Simulation summary

compound; symmetry; case; functional; theoretical E_g [eV]
Ir4PdPt3; I4/mmm; on the lattice of Co4PdPt3; PBEsol+SOC; 0.0
Al1 In1 N4 Sc2; Cmmm, No. 65; (100)-plane biaxial strain: -3%, cell clamped out of plane; r2SCAN0; 2.9